Computed values

crystal & symmetry & method & remark & magnetic moment per atom [μB per atom] \\
\hline
CaSiN2 & Ima2 & r²SCANh & - & 0.0 \\
Ca3Os2Ga2Si4 & Immm & r2SCAN meta-GGA & - & 0.0 \\
Cr3 P1 & Pm$\bar{3}$n & GGA-PBE & - & 0.0 \\
Cd1 O2 Sr1 & Pmmm & HSE06 hybrid DFT & - & 0.0 \\
Ca2 Ni1 O6 U1 & R3 & r²SCAN+U & - & 0.0 \\
C2 Mn1 Tb1 & Amm2 & r2SCAN meta-GGA & 4f moments left out & 0.6 \\
Be1 Hf2 N1 Zr1 & Cmcm & r2SCAN meta-GGA & - & 0.0 \\
U2CS & C2/m & r2SCAN meta-GGA & - & 0.0 \\
B3 S4 Se1 & Pm & HSE06+D3 & - & 0.0 \\
Cl2 Cu1 O6 Se2 Sr2 & P2$_{1}$/c & r2SCAN meta-GGA & - & 0.0 \\
Rb4 Sn9 & I4mm & r2SCAN meta-GGA & - & 0.0 \\
Cl11 Fe1 Mg2 Rb4 & Amm2 & r²SCAN+U+rVV10 & - & 0.0 \\